Calculated properties

At the ωB97M-V/SMD//B3LYP-D4 level, the aqueous oxidation of the Si-H bond of SiH3-H by peracetic acid with HF (3 further explicit waters, etchant at 1 mol/L, its parts already together, one-step oxidation) (remark: this method missed its lab check) shows a ΔG of the reactant complex vs. separated reactants (25 °C) of 22.7 kJ/mol, a free energy of activation relative to isolated reactants at 25 °C for silicon–oxygen and hydrogen–oxygen bond formation with silicon–hydrogen and oxygen–oxygen bond cleavage and transfer of 4 H of 139.7 kJ/mol and a ΔG(separated reactants → product complex) at 25 °C of -401.7 kJ/mol. According to LC-ωPBE-D3(BJ)/SMD//B3LYP-D4, the aqueous cleavage of the Sn-O bond of Sn(CH3)(OH)2-OSn(OH)2CH3 (a cluster model of a tin-oxo resist) by F⁻ (3 further explicit waters, etchant at 1 mol/L, a path on which the metal first binds the new group) (remark: this method missed its lab check; includes the metal's uptake of water; the metal may hold too few waters; forms with a further bridge, which can be much lower, were left out) has a ΔG of the reactant complex vs. separated reactants (25 °C) of 1.1 kJ/mol, a G(TS2) − G(separated reactants) for the Sn–O bond-breaking step at 25 °C of 4.5 kJ/mol and a ΔG(separated reactants → product complex) at 25 °C of -8.7 kJ/mol. According to r2SCAN-D4/SMD//B3LYP-D4, the breaking of the Si-N bond by F⁻(aq) in silicon nitride modeled as the cluster SiF3-NHSiH3 (4 further explicit waters, etchant at 1 mol/L, associative path) (remark: this method missed its lab check) has a ΔG of the reactant complex vs. separated reactants (25 °C) of 12.1 kJ/mol, a ΔG of TS1 for Si-F bond formation at 25 °C with respect to the separate reactants of 18.2 kJ/mol, a free energy of intermediate 1 (adduct) at 25 °C with respect to the separated reactants of -37.6 kJ/mol, a ΔG(separated reactants → transition state 2) for forming the Si–O bond at 25 °C of -2.7 kJ/mol, a ΔG(separated reactants → adduct Int2) at 25 °C of -11.5 kJ/mol and a ΔG‡ of TS3 (step with 2 H transfers) with respect to the separated reactants at 25 °C of -6.3 kJ/mol. At the r2SCAN-D4/SMD//B3LYP-D4 level, acid hydrolysis of the Si–O bond in the SiGe cluster model SiH2(GeH3)-OH by aqueous H3O⁺ (3 further explicit waters, etchant at 1 mol/L, associative path) (remark: this method missed its lab check; probably too high, as the hydronium must stay beside the bond) shows a ΔG of the reactant complex vs. separated reactants (25 °C) of 27.4 kJ/mol, a Gibbs free energy of the intermediate (adduct) relative to the separated reactants at 25 °C of 50.0 kJ/mol and a ΔG(separated reactants → product complex) at 25 °C of 25.7 kJ/mol. At the ωB97M-V/SMD//B3LYP-D4 level, F⁻-assisted aqueous H2O2 oxidation of Si-H in the Si(SiH3)2(OH)-H model cluster of silicon (3 further explicit waters, etchant at 1 mol/L, its parts already together, multistep oxidation) (remark: this method missed its lab check) shows a ΔG of the reactant complex vs. separated reactants (25 °C) of 13.7 kJ/mol, a Gibbs free energy of the intermediate (adduct) relative to the separated reactants at 25 °C of 43.7 kJ/mol, a ΔG‡ of TS2 for H transfer with O–H formation, Si–H cleavage and O–O cleavage at 25 °C, measured from the separated reactants of 94.6 kJ/mol and a ΔG(separated reactants → product complex) at 25 °C of -422.6 kJ/mol. At the ωB97M-V/SMD//B3LYP-D4 level, In-As bond oxidation in an aqueous medium with H2O2 as the oxidizing agent (InAs represented by an In(OH)2(H2O)-AsH2 cluster) (1 further explicit water, etchant at 1 mol/L, multistep oxidation) (remark: this method missed its lab check; includes the metal's uptake of water; the metal may hold too few waters) shows a ΔG of the reactant complex vs. separated reactants (25 °C) of -1.6 kJ/mol, a Gibbs free energy of Int-1 referenced to reactants at infinite separation, bond whole, oxidant cleaved, no new group besides water on the metal, T = 25 °C of -251.2 kJ/mol, a ΔG(separated reactants → transition state 2) for forming the In–O bond at 25 °C of -241.9 kJ/mol, a Gibbs energy of the second intermediate relative to the separated reactants (with the bond whole and a new group other than water on the metal after the oxidant has split, 25 °C) of -244.9 kJ/mol, a ΔG(separated reactants → In-As cleavage TS3) at 25 °C of -243.8 kJ/mol and a ΔG(separated reactants → product complex) at 25 °C of -264.9 kJ/mol. According to LC-ωPBE-D3(BJ)/SMD//B3LYP-D4, the aqueous GaCl2(H2O)-OGa(OH)2(H2O) + HF reaction (Ga–O cleavage, Ga2O3 cluster model) (3 further explicit waters, etchant at 1 mol/L, a path on which the metal first binds the new group) (remark: this method missed its lab check; includes the metal's uptake of water; the metal may hold too few waters; forms with a further bridge, which can be much lower, were left out) has a ΔG of the reactant complex vs. separated reactants (25 °C) of 0.3 kJ/mol, a ΔG of TS1 for Ga-F bond formation at 25 °C with respect to the separate reactants of 20.0 kJ/mol, a relative free energy of the pre-cleavage intermediate carrying a new non-aqua ligand on the metal (25 °C, sum of isolated reactants set to zero) of -17.8 kJ/mol, a G(TS2) − G(separated reactants) for the Ga–O bond-breaking step at 25 °C of 14.6 kJ/mol and a ΔG(separated reactants → product complex) at 25 °C of -4.3 kJ/mol. According to r2SCAN-D4/SMD//B3LYP-D4, the breaking of the Ge-Si bond in a cluster model of SiGe, GeH2(SiH3)-SiH3, on reaction with F⁻ in the aqueous phase (6 further explicit waters, etchant at 1 mol/L, direct path with no adduct) (remark: this method missed its lab check) has a ΔG of the reactant complex vs. separated reactants (25 °C) of 21.1 kJ/mol, a Gibbs energy of I1 relative to the free reactants, bond broken and a new group on the center, at 25 °C of 166.5 kJ/mol, a relative Gibbs energy ΔG of INT2 (bond cleaved, incoming group bound to the central atom, 25 °C, separated reactants as zero) of 161.8 kJ/mol, a free energy of the H-transfer transition state TS3 relative to the isolated reactants at 25 °C of 155.7 kJ/mol and a ΔG(separated reactants → product complex) at 25 °C of 53.1 kJ/mol.